[LAK on r2SCAN geometries] amorphous oxide with a metal composition of In:Ga:Zn = 4:2:3, O atom (bonded to 2 In and 1 Ga; to 3 In and 1 Ga without the defect; 3.75 Å from the defect) at interstitial H (charge -1; as a hydroxyl; nearest metals Zn at 2.4 Å, Ga at 2.5 Å, Zn at 3.0 Å, In at 3.2 Å and Ga at 3.3 Å) (remark: such values missed their lab check; a learned potential made the glass; it may ionize in a larger cell; metals trap two of the electrons, and in HSE06 such forms are almost never as stable as charge +1; includes a lasting rearrangement of the glass): ¹⁷O C_Q = 4.60 MHz
[HSE06 on r2SCAN geometries] underdense amorphous InGaZnO4 of density 4.75 g/cm³, O atom (bonded to 1 In, 2 Ga and 1 Zn; 2.92 Å from the defect) at an O vacancy holding one H (charge +1; as H on metal; the missing O was bonded to 2 In and 1 Zn; nearest metals In at 2.1 Å, Zn at 2.5 Å, In at 2.6 Å, Zn at 2.9 Å and Zn at 3.7 Å) (remark: such values missed their lab check; a learned potential made the glass): ¹⁷O C_Q = 4.55 MHz